| Compound | Space group | Case | Method | Remark | Surface energy [J/m²] |
|---|---|---|---|---|---|
| WSiC2 | P3m1 | (11-20) surface, 4.6 Å film | PBEsol | - | 2.24 |
| FeCoNi | P3m1 | (11-20) surface, 6.2 Å film | r2SCAN | doubtful: it includes the strain energy of another functional's geometry | 2.36 |
| (110) orthorhombic AlCuTi2 surface | Pmmm | 9.2 Å thick film | PET-OMat-S (machine-learned potential) | - | 1.62 |
| (11-20) rhombohedral ordered In0.75Ga0.25N surface | R3m | 6.9 Å thick film | PET-MAD-S 1.6+D3(BJ) (machine-learned potential) | - | 1.61 |